- V₂Cd₂C (space group No. 164): a learned potential, on a structure that the potential relaxed and DFT didn't volume of the MLFF-optimized structure without DFT optimization 14.43 Å^3/atom, ΔEf with both energy and relaxation from an ML potential instead of DFT -0.289 eV per atom, machine-learned force field energy above the hull of competing phases (MLFF-optimised geometry, not optimised by DFT) 9 meV per atom
- TlScO₂ (space group No. 11): a learned potential, on a structure that the potential relaxed and DFT didn't volume of the MLFF-optimized structure without DFT optimization 15.59 Å^3/atom, ΔEf with both energy and relaxation from an ML potential instead of DFT -2.609 eV per atom, machine-learned force field energy above the hull of competing phases (MLFF-optimised geometry, not optimised by DFT) 93 meV per atom
- Ti₉C₄Bi₄ (space group No. 12): a learned potential, on a structure that the potential relaxed and DFT didn't volume of the MLFF-optimized structure without DFT optimization 17.27 Å^3/atom, ΔEf with both energy and relaxation from an ML potential instead of DFT -0.541 eV per atom, machine-learned force field energy above the hull of competing phases (MLFF-optimised geometry, not optimised by DFT) 53 meV per atom
- BaTa₄Te₃ (space group No. 63): a learned potential, on a structure that the potential relaxed and DFT didn't volume of the MLFF-optimized structure without DFT optimization 25.78 Å^3/atom, ΔEf with both energy and relaxation from an ML potential instead of DFT -0.695 eV per atom, machine-learned force field energy above the hull of competing phases (MLFF-optimised geometry, not optimised by DFT) 42 meV per atom
- FeNi₃Pt₂ (space group No. 12): a learned potential, on a structure that the potential relaxed and DFT didn't volume of the MLFF-optimized structure without DFT optimization 12.55 Å^3/atom, ΔEf with both energy and relaxation from an ML potential instead of DFT -0.134 eV per atom, machine-learned force field energy above the hull of competing phases (MLFF-optimised geometry, not optimised by DFT) 62 meV per atom
- Nd3Zn2I (space group P4/mmm): a learned potential, on a structure that the potential relaxed and DFT didn't volume of the MLFF-optimized structure without DFT optimization 25.79 Å^3/atom, ΔEf with both energy and relaxation from an ML potential instead of DFT -0.522 eV per atom, machine-learned force field energy above the hull of competing phases (MLFF-optimised geometry, not optimised by DFT) 65 meV per atom
- LiYTe₅ (space group No. 63): a learned potential, on a structure that the potential relaxed and DFT didn't volume of the MLFF-optimized structure without DFT optimization 34.28 Å^3/atom, ΔEf with both energy and relaxation from an ML potential instead of DFT -0.805 eV per atom, machine-learned force field energy above the hull of competing phases (MLFF-optimised geometry, not optimised by DFT) 79 meV per atom
- LaPdGe₃ (space group No. 223): a learned potential, on a structure that the potential relaxed and DFT didn't volume of the MLFF-optimized structure without DFT optimization 19.75 Å^3/atom, ΔEf with both energy and relaxation from an ML potential instead of DFT -0.563 eV per atom, machine-learned force field energy above the hull of competing phases (MLFF-optimised geometry, not optimised by DFT) 163 meV per atom
- CsBa₂La₂AlTi₂Ta₂O₁₆ (space group No. 123): a learned potential, on a structure that the potential relaxed and DFT didn't volume of the MLFF-optimized structure without DFT optimization 13.58 Å^3/atom, ΔEf with both energy and relaxation from an ML potential instead of DFT -3.426 eV per atom, machine-learned force field energy above the hull of competing phases (MLFF-optimised geometry, not optimised by DFT) 0.0 meV per atom
- TlSeIO6 (space group P1): a learned potential, on a structure that the potential relaxed and DFT didn't volume of the MLFF-optimized structure without DFT optimization 14.78 Å^3/atom, ΔEf with both energy and relaxation from an ML potential instead of DFT -0.605 eV per atom, machine-learned force field energy above the hull of competing phases (MLFF-optimised geometry, not optimised by DFT) 56 meV per atom
- NaAlTiO₄ (space group No. 59): a learned potential, on a structure that the potential relaxed and DFT didn't volume of the MLFF-optimized structure without DFT optimization 11.46 Å^3/atom, ΔEf with both energy and relaxation from an ML potential instead of DFT -3.039 eV per atom, machine-learned force field energy above the hull of competing phases (MLFF-optimised geometry, not optimised by DFT) 66 meV per atom
- MgTi₆O₃ (space group No. 12): a learned potential, on a structure that the potential relaxed and DFT didn't volume of the MLFF-optimized structure without DFT optimization 13.38 Å^3/atom, ΔEf with both energy and relaxation from an ML potential instead of DFT -1.677 eV per atom, machine-learned force field energy above the hull of competing phases (MLFF-optimised geometry, not optimised by DFT) 153 meV per atom
- Ni3Al2Si (space group P4/mmm): a learned potential, on a structure that the potential relaxed and DFT didn't volume of the MLFF-optimized structure without DFT optimization 11.50 Å^3/atom, ΔEf with both energy and relaxation from an ML potential instead of DFT -0.578 eV per atom, machine-learned force field energy above the hull of competing phases (MLFF-optimised geometry, not optimised by DFT) 42 meV per atom
- Hf₂B₃Bi (space group No. 63): a learned potential, on a structure that the potential relaxed and DFT didn't volume of the MLFF-optimized structure without DFT optimization 14.29 Å^3/atom, ΔEf with both energy and relaxation from an ML potential instead of DFT -0.778 eV per atom, machine-learned force field energy above the hull of competing phases (MLFF-optimised geometry, not optimised by DFT) 88 meV per atom
- Ti₆Pd₇Al₁₆ (space group No. 107): a learned potential, on a structure that the potential relaxed and DFT didn't volume of the MLFF-optimized structure without DFT optimization 15.54 Å^3/atom, ΔEf with both energy and relaxation from an ML potential instead of DFT -0.642 eV per atom, machine-learned force field energy above the hull of competing phases (MLFF-optimised geometry, not optimised by DFT) 39 meV per atom
- LiSr7Cu24O32 (space group Cm): a learned potential, on a structure that the potential relaxed and DFT didn't volume of the MLFF-optimized structure without DFT optimization 12.92 Å^3/atom, ΔEf with both energy and relaxation from an ML potential instead of DFT -1.284 eV per atom, machine-learned force field energy above the hull of competing phases (MLFF-optimised geometry, not optimised by DFT) 44 meV per atom